Computed values

When a neutral B-on-P antisite defect in B2NP (space group R3m) (52-atom cell) is calculated with r2SCAN, the average outward movement of the atoms coordinating the defect site is -0.154 angstrom and the max. displacement of host atoms is 0.162 angstrom. We ran PBE on a neutral Zn-on-Mg antisite defect (site 1 of 2) in Mg2Cd4ZnHgTe8 (space group Imm2) (32-atom cell) and found that its average outward movement of the atoms coordinating the defect site is -0.098 angstrom and its max. displacement of host atoms is 0.099 angstrom.